Calculated properties

Within DD-r2SCAN, a Zn-on-Si substitution in 3C-SiC (net magnetization 1 μB (q = -1), 0 μB (q = -2)) (remark: such values missed their lab check) is found to have an energy released on relaxing charge state -1 from the equilibrium geometry of charge state -2 to its own of 0.36 eV, a S (q = -1, from the q = -2 geometry) of 6.8, an accepting-mode phonon energy ħΩ for charge state -1, along the -1/-2 configuration coordinate of 45 meV, an energy released on relaxing charge state -2 from the equilibrium geometry of charge state -1 to its own of 0.43 eV, a S (q = -2, from the q = -1 geometry) of 7.3 and an accepting-mode phonon energy ħΩ for charge state -2, along the -1/-2 configuration coordinate of 53 meV. the reaction Ir(MeCp)(chd)* + O* → Ir(MeCp)* + cyclo[CH(O)CHCH2CH2CHCH]* on Ir(100) (chd: 1,3-cyclohexadiene) was studied in optB88-vdW//rev-vdW-DF2 (remark: this method puts whole depositions too far uphill; an adsorbate's ring lies on the surface, and has nearly left its metal), where its ΔEr (each adsorbed species calculated separately) equals -0.79 eV. Within a mean-field microkinetic model on RPBE//rev-vdW-DF2 (worse than guessing on published processes), thermal MoI4/SiH3Cl ALD of MoSi2 on tetragonal MoSi2(110) with Mo/Si termination (doses: 10 Pa for 2 s then 100 Pa for 10 s, with 5 s purges) (remark: this model missed its lab check; growth from the precursor alone may be false; some by-products' volatility is assumed) is found to have an ALD window lower temperature limit, 50–400 °C scan of 250 °C and a maximum ALD window temperature in a 50–400 °C scan of 325 °C. low-density a-InGaZnO4 (4.75 g/cm³) with interstitial H (simulation cell of 168 atoms, sample ID 5) was studied in r2SCAN + transition-state theory (remark: a learned potential made the glass; the activation energy is too high, to judge by measurements), where its log10 of the Arrhenius prefactor of the diffusivity in cm²/s for charge +1 between 100 and 400 °C equals -1.3. The ligand transfer F* + In(CH3)3 → CH3* + InF(CH3)2, which hands CH3 to a top Al atom (originally bonded to 4 F and 2 O) on amorphous AlOF (1.39 nm² cell) was studied in r2SCAN+rVV10 (remark: not checked against measurements; one site of one small amorphous model; the starting site has a lower form), where its energy of the deepest well located, relative to the separated reactants equals -2.01 eV and its reaction energy from the most stable bound state found to the separated products equals 2.99 eV. Within PBEsol on r2SCAN geometries, Hf on Si's site in Mo3Si (space group Pm-3n) (rich limits set by the pure elements or spontaneous vacancies, ignoring other compounds) (remark: not checked against measurements) is found to have a Hf impurity formation energy in the Mo-rich limit, referenced to bulk Hf of 0.90 eV and a Hf impurity formation energy in the Si-rich limit, referenced to bulk Hf of 2.38 eV. Within HSE, the complex formed by a Ca-on-Al substitution and a N-on-O substitution in alpha-Al2O3 (charge +1, spin 1/2, about C1 symmetry, nucleus: Al with 6 O at 1.80 to 2.03 Å, 3.47 Å from the atom with the most spin) (remark: this charge is never the stable one; the isotropic part lacks core polarization) is found to have a ²⁷Al principal hyperfine constant Aii (smallest in magnitude) of -2.66 MHz, a ²⁷Al principal hyperfine constant Aii (middle in magnitude) of -6.00 MHz and an aluminum-27 A-tensor principal value with the largest magnitude of -6.54 MHz. The etch step (*O)SiF3 + Cl2(g) → *OCl + SiClF3(g) (Cl2 breaking the last Si-O back bond; once the site has reacted with 3 HF) on bare α-quartz SiO2(0001), closed by siloxane bridges (1.44 nm² cell) was studied in HSE06-D3(BJ)//r2SCAN+rVV10 (remark: one edge is a state of the slab's back), where its calculated HOMO–LUMO gap of the thin slab before the step, including surface states equals 7.43 eV, its highest occupied level of the slab relative to the vacuum level before reaction equals -9.52 eV, its position of the slab's lowest empty level prior to reaction, with the vacuum level set to zero equals -2.09 eV, its calculated Eg of the thin slab at the TS, surface states included equals 4.60 eV, its calculated E_LUMO − E_HOMO of the reacted thin slab (surface states counted, any gas product removed) equals 5.54 eV and its highest occupied energy level of the slab relative to vacuum after the reaction step and removal of any gaseous product equals -8.55 eV. Within r²SCAN, an O atom (bonded to 2 In and 1 Ga; to 3 In and 1 Ga without the defect; 1.78 Å from the defect) at an O vacancy (charge +2; the missing O was bonded to 2 In and 1 Ga; nearest metals Ga at 2.0 Å, In at 2.3 Å, In at 2.5 Å, Ga at 2.7 Å and In at 3.0 Å) in amorphous In-Ga oxide (In:Ga = 2:1) (remark: not checked against measurements; a learned potential made the glass; without the cell's charged background, about 0.2 eV higher per unit of positive charge; with the core hole its sign may differ) is found to have an initial-state O 1s binding energy relative to the average for oxygen in the defect-free film of -0.33 eV and a defect-induced initial-state shift in the O 1s binding energy of the same atom of -0.30 eV. Within HSE06 ΔSCF on r2SCAN geometries, an In atom (neighbours O at 2.07, 2.07, 2.08, 2.09 and 2.18 Å; nearest metal Zn at 3.22 Å; 2.63 Å from the defect) at interstitial H (charge +1; as a hydroxyl; nearest metals Zn at 2.4 Å, In at 2.6 Å, In at 2.7 Å, In at 2.7 Å and Zn at 3.0 Å) in amorphous indium zinc oxide with an atomic In:Zn ratio of 2:1 (remark: not checked against measurements; a learned potential made the glass; includes a lasting rearrangement of the glass; without the cell's charged background, about 0.2 eV higher per unit of positive charge) is found to have an In 3d core-level binding energy shift relative to the In average in the defect-free film of -0.10 eV. Within HSE, the complex formed by a F-on-O substitution and a F interstitial in monoclinic ZrO2 (space group P2_1/c) (charge +1, spin 1/2, on the O site with 3 Zr at a mean 2.09 Å, about C1 symmetry, nucleus: F with 3 Zr at 2.23 to 2.25 Å, 1 F at 2.24 Å and 3 O at 2.44 to 2.54 Å, part of the defect, 3.53 Å from the atom with the most spin) is found to have a site spin magnetisation (Voronoi-cell integration) of 0.000 electrons and a net p-electron spin within the atom's projector augmented-wave sphere of 0.001 electrons. A Ga atom (neighbours O at 1.95, 1.98, 2.07, 2.12 and 2.13 Å; H at 1.71 Å; nearest metal Ga at 2.69 Å; 1.71 Å from the defect) at an O vacancy holding two H (charge 0; as two H on metals; the missing O was bonded to 3 Ga; nearest metals Ga at 1.7 Å, Ga at 1.9 Å, Ga at 2.1 Å, Zn at 2.9 Å and Ga at 3.0 Å) in amorphous gallium zinc oxide with an atomic Ga:Zn ratio of 5:1 was studied in HSE06 on r2SCAN geometries (remark: such values missed their lab check; a learned potential made the glass), where its ⁷¹Ga quadrupolar coupling constant C_Q equals 18.4 MHz and its EFG tensor asymmetry equals 0.86. Within HSE06 ΔSCF on r2SCAN+rVV10 geometries, an O atom (in C2H3O2; bonded to C, and to Y of the surface) of reacted acetic acid (split into C2H3O2 (on Y) and H (on O)) on bixbyite-phase Y2O3(111) after hydroxylation, with 3.1 OH/nm² in bridging positions (coverage 0.52 × 10¹⁴ cm⁻²) (remark: not checked against measurements; other products may be lower) is found to have an O 1s BE shift (reference: O attached to C in AcOH vapor) of -2.18 eV. Within rev-vdW-DF2, cyclo-[CH2CH2CH2CHCH] on Al-terminated Ni2Al3(10-11) (remark: this method missed its lab check) is found to have an Ead (negative = bound) of -1.64 eV and an E_f (vs. CH4(g), H2(g)) of 3.17 eV. As on Se's site in zinc-blende ZnSe (space group F-43m) (charge -1, atom: Zn with 1 As at 2.36 Å and 3 Se at 2.49 Å, 2.4 Å from the defect) was studied in r²SCAN, where its ground-state q_Bader(Zn) equals 0.70 e and its Bader charge difference Δq of Zn (defective minus pristine crystal) equals -0.10 e. The band of the bend of NH bonded to two Si (mixed with the antisymmetric Si-N stretch of NH bonded to two Si; the lower in wavenumber of 2 such; one mode per cell) at the reacting site after the step Ru(chd)(CO)3 → Ru(chd)(CO)2* + CO (chd = 1,3-cyclohexadiene) on β-Si3N4(0001) with 6.0 NH2 and 6.0 NH per nm² (1.5 nm² cell) was studied in GGA-PBEsol (remark: such values missed their lab check in r2SCAN+rVV10; the product may have lower forms), where its band position (harmonic approximation) equals 1119 cm-1. Within collision-limit rate theory on ωB97M-V//ωB97X-D3(BJ), the protonolysis reaction YCl3(g) + H2O2(g) → Y(OOH)Cl2(g) + HCl(g) (remark: this method missed its lab check on rates; no saddle was found, and the real rate may be far lower) is found to have a log10 P_rxn per collision (upper limit, 100 °C, high-P limit) of -0.8, a log10 P_rxn per collision (upper limit, 200 °C, high-P limit) of -0.7, a log10 P_rxn per collision (upper limit, 300 °C, high-P limit) of -0.7 and a log10 P_rxn per collision (upper limit, 400 °C, high-P limit) of -0.6. a shorted capacitor of polar (Pca21) Hf0.5Zr0.5O2 (001) between O-ended RuO2(100) electrodes (8 cation planes thick, ordered alloy, rutile RuO2 strained to fit the film, abrupt single-domain model, polarization counted from cubic fluorite, with 1/2 O removed for each outermost cation at its top interface, polarized toward the top interface, polarity named as it started, at the interface that the polarization points away from) was studied in r2SCAN+rVV10 (remark: not checked against measurements; the film didn't stay uniform, so its phase and any polarization are only the starting ones; the relaxation didn't fully converge; an electrode reconstructed; the film reconstructed here), where its distance between the film's outermost cation plane and the first electrode plane equals 1.58 angstrom, its interface-plane rumpling on the electrode side equals 0.50 angstrom, its net Bader charge on the half of the electrode adjacent to the interface equals -1.77 e/nm², its average net charge on the film's outermost oxygen atoms from Bader analysis equals -1.14 e and its z(outermost O) − z(outermost cations) in the film (z pointing outward) equals 1.33 angstrom. An O atom (neighbours Zn at 1.90 Å (which has 4 O), Zn at 2.02 Å (3 O), In at 2.10 Å (6 O), In at 2.37 Å (4 O); 3.08 Å from the defect) at an O vacancy holding one H (charge -1; as H on metal; the missing O was bonded to 4 Zn; nearest metals Zn at 1.9 Å, Zn at 1.9 Å, Zn at 2.0 Å, Zn at 2.5 Å and In at 3.0 Å) in amorphous indium zinc oxide with an atomic In:Zn ratio of 1:5 was studied in HSE06 on r2SCAN geometries (remark: such values missed their lab check; a learned potential made the glass; it may ionize in a larger cell; metals trap two of the electrons, and in HSE06 such forms are almost never as stable as charge +1), where its C_Q (e²qQ/h) of ¹⁷O equals 2.96 MHz and its EFG tensor asymmetry equals 0.75. Within HSE06 ΔSCF on r2SCAN+rVV10 geometries, a surface In atom (bonded to 3 As, and to Cl of the adsorbate; 0.5 Å below the adsorbate-free surface's top heavy atom) beside intact adsorbed HfCl4 on bare In0.5Ga0.5As(110) (coverage 0.69 per nm²) (remark: its lab check passed, but had no case like this; the alloy is an ordered stand-in) is found to have an In 3d5/2 CLS relative to the substrate component of 0.29 eV. Within r2SCAN+rVV10, a gain peak (mostly the umbrella of CH3 bonded to Pt) in the infrared difference spectrum (after less before, reacting groups only, field normal to the surface, 20 cm-1 line width) of the step Pt(MeCp)Me3 → C9H15Pt* + H* (Pt(MeCp)Me3 dissociates at a C-H bond of the ring's methyl) on uncovered (0001) face of ruthenium (1.0 nm² supercell) (remark: such values missed their lab check in r2SCAN+rVV10; the product may have lower forms) is found to have a band position (harmonic approximation) of 1281 cm-1. Within ωB97M-V/C-PCM//B3LYP-D4, NH3-assisted hydrolysis of the Si–N bond in the silicon nitride cluster model Si(NH2)2F-N(SiH3)2 in aqueous solution (with 3 extra explicit water molecules and 1 M etchant, via an associative route) (remark: this method missed its lab check; the change with temperature is unreliable; probably overstates the barrier, as another protonated group would leave first; ωB97M-V's Si-N barriers are far below those from measured etch rates) is found to have a log10 of the reaction rate per bond in 1/s from the Eyring equation at 80 °C with 1 M etchant of 1.1. The complex formed by substitutional C and substitutional Sb in diamond cubic Si (space group Fd-3m) (net magnetization 0 μB (q = +1), 1 μB (q = 0)) was studied in r²SCAN (remark: the pair isn't bound at some charges; from an extrapolated curve; such values missed their lab check), where its energy released on relaxing charge state 0 from the equilibrium geometry of charge state +1 to its own equals 0.19 eV and its S (q = 0, from the q = +1 geometry) equals 9.9. An O atom (bonded to 3 In and 1 Zn; 3.76 Å from the defect) (the higher in coupling of 2 such) at interstitial H (charge -1; as a hydroxyl; nearest metals Zn at 2.3 Å, Zn at 2.4 Å, Ga at 2.7 Å, Zn at 2.9 Å and Ga at 3.0 Å) in non-crystalline In–Ga–Zn oxide with [In]:[Ga]:[Zn] = 2:1:3 was studied in LAK on r2SCAN geometries (remark: such values missed their lab check; a learned potential made the glass; it may ionize in a larger cell; metals trap two of the electrons, and in HSE06 such forms are almost never as stable as charge +1), where its C_Q (e²qQ/h) of ¹⁷O equals 2.21 MHz. gaseous BCl2(NEtMe) (name: dichloro(ethylmethylamino)borane) was studied in binary-encounter-Bethe (BEB) theory on G0W0 levels//ωB97X-D3(BJ) (remark: not checked against measurements), where its E(σ_max) for electron-impact ionization equals 72 eV. Within HSE06 on r2SCAN geometries, an O atom (of a hydroxyl; neighbours Zn at 2.01 Å (which has 4 O), Zn at 2.01 Å (5 O), Zn at 2.04 Å (4 O); H at 0.971 Å; 0.97 Å from the defect) at interstitial H (charge +1; as a hydroxyl; nearest metals Zn at 2.2 Å, Zn at 2.3 Å, Zn at 2.5 Å, Zn at 2.7 Å and Zn at 2.7 Å) in amorphous indium zinc oxide with an atomic In:Zn ratio of 1:3 (remark: such values missed their lab check; a learned potential made the glass) is found to have a C_Q (e²qQ/h) of ¹⁷O of -5.99 MHz and an EFG tensor asymmetry of 0.43. the elementary step cyclo[CCH2CH2CHCHCH2CHCH]* + O* -> cyclo[CCH2CH2CHCCH2CHCH]* + OH* on the Rh(100) surface was studied in RPBE//rev-vdW-DF2 (remark: not checked against measurements), where its ΔEr (each adsorbed species calculated separately) equals -0.31 eV. The complex formed by a S-on-N substitution and an Al vacancy defect in wurtzite AlN (0 charge state, spin-1, near-Cs symmetry) was studied in PBEsol on HSE06 geometries, where its combined contribution of all aluminum atoms to the net spin magnetisation equals 0.07 electrons, its combined contribution of all nitrogen atoms to the net spin magnetisation equals 1.83 electrons and its combined contribution of all sulfur atoms to the net spin magnetisation equals 0.10 electrons. A Li-on-Hf substitution in ordered Hf0.5Zr0.5O2 (space group P2_1) (ordered alloy) was studied in G0W0@r2SCAN + r2SCAN relaxation energies (remark: a charge may not be stable; the host's gap may be too narrow; the carriers probably lie mostly on the host's atoms; not converged with the cell's size; not checked against measurements), where its E(+/0) - E_VBM equals 1.20 eV. Within PBE0-D3(BJ) on r2SCAN+rVV10 geometries, one Ne atom in glassy GeS2 (most favorable site in one cell, center to nearest glass atom 3.33 Å before insertion, shortest contact after insertion 3.34 Å for Ne–S) (remark: not checked against measurements; a learned potential made the glass) is found to have a solution energy (relative to the free gas, negative if bound) of -0.08 eV. A Sc-on-Si substitution in sinoite (Si2N2O) (spin-1/2 center with charge 0 and roughly C1 symmetry) was studied in HSE, where its combined contribution of all nitrogen atoms to the net spin magnetisation equals 0.94 electrons, its combined contribution of all oxygen atoms to the net spin magnetisation equals 0.07 electrons, its combined contribution of all scandium atoms to the net spin magnetisation equals -0.01 electrons and its combined contribution of all silicon atoms to the net spin magnetisation equals 0.00 electrons. Within PBEsol on HSE06 geometries, the complex formed by a La-on-Hf substitution and an Y-on-Hf substitution in Hf1 O2 (space group Pca2_1) (charge -1, spin 1/2, about C1 symmetry, nucleus: La with 8 O at 2.29 to 3.08 Å, part of the defect, 2.29 Å from the atom with the most spin) (remark: this charge is never the stable one; the electron may be partly the host's own; the isotropic part lacks core polarization) is found to have a ¹³⁹La isotropic hyperfine coupling constant of 97.6 MHz and an axial component T of the ¹³⁹La A-tensor (A∥ = a_iso + 2T) of 58.4 MHz.